First-principles data

formula  space group  system  functional  remark  result
tetragonal MoAl4  I4/m  (1 1 0) surface, 9.3-Å-thick slab  PBEsol+DMFT  -  largest long-lived d-shell local moment in the paramagnetic state 0.201 μ_B; max. instantaneous d moment 1.715 μ_B; quasiparticle mass enhancement 1.119
cubic Co2FeAl  Fm-3m  copper on the aluminum site, substituted fraction x = 1/8  PBEsol+DMFT  -  largest long-lived d-shell local moment in the paramagnetic state 2.541 μ_B; max. instantaneous d moment 2.760 μ_B
tetragonal MoNi4  I4/m  -  PBEsol+DMFT  -  largest long-lived d-shell local moment in the paramagnetic state 0.131 μ_B; max. instantaneous d moment 1.785 μ_B; quasiparticle mass enhancement 1.462
Cd2MnSbO6  C2/m  Zn substituting for Cd, 1 in 8  PBEsol+DMFT  not the ground state  largest long-lived d-shell local moment in the paramagnetic state 3.910 μ_B; max. instantaneous d moment 3.987 μ_B
hexagonal Co6BGe2  P-62m  -  PBEsol+DMFT  -  largest long-lived d-shell local moment in the paramagnetic state 0.519 μ_B; max. instantaneous d moment 1.487 μ_B
L21 NbCo2Al  -  -  PBEsol+DMFT  -  largest long-lived d-shell local moment in the paramagnetic state 0.575 μ_B; max. instantaneous d moment 1.709 μ_B
rhombohedral Ti3Cu3S8  R-3m  -  PBEsol+DMFT  -  largest long-lived d-shell local moment in the paramagnetic state 0.045 μ_B; max. instantaneous d moment 1.456 μ_B
tetragonal V2Sn  I4/mmm  -  PBEsol+DMFT  -  largest long-lived d-shell local moment in the paramagnetic state 0.234 μ_B; max. instantaneous d moment 1.928 μ_B; quasiparticle mass enhancement 1.356